RbAgSnBr₄ in P2₁/m, monoclinic
functional: r2SCAN+rVV10
average Bader volume of Rb: 28.8 Å³
average Bader volume of Ag: 22.0 Å³
average Bader volume of Sn: 25.4 Å³
average Bader volume of Br: 37.2 Å³

C₂₂H₃₀N₂O₁₂ in P-1, triclinic
functional: r2SCAN+rVV10
ΔEf: -0.48 eV atom⁻¹

MgGa2Se4 in I-4
functional: r2SCAN+rVV10
average Bader volume of Mg: 6.9 Å³
average Bader volume of Ga: 14.6 Å³
average Bader volume of Se: 34.9 Å³

Hf6RuGa2 in P-62m
functional: r²SCAN
Im ε_inter at ħω = 3 eV: 16
Im ε_inter at ħω = 5 eV: 10

NiRh₃B₂ in Ibam, orthorhombic
functional: r²SCAN
D(EF): 0.58 per eV per atom

La₅Zn₂Sn₅ in C2/m, monoclinic
functional: r²SCAN
average Bader volume of La: 25.5 Å³
average Bader volume of Zn: 20.8 Å³
average Bader volume of Sn: 36.6 Å³

BaCaZn₁₇ in R3m, rhombohedral
functional: r²SCAN
Ba 5d projected DOS at the Fermi level (states/eV per Ba atom): 0.89
Ca 3d projected DOS at the Fermi level (states/eV per Ca atom): 0.64
Zn 3d projected DOS at the Fermi level (states/eV per Zn atom): 0.007

Ba2(HF2)(PF6)F2 in P-1
functional: r²SCAN
ΔE_hull: 20 meV atom⁻¹
cohesive energy per atom: 4.61 eV atom⁻¹
calculated density: 4.06 g/cc